Ru2Te3 [R-3] by PBEsol+SOC → density of states within about 0.4 eV of the Fermi level 0.716 states/eV per atom